First-principles data

With DFT (r2SCAN), we obtain for CoCuF6 (space group C2/m) a computed gap between filled and empty levels of 0.167 eV.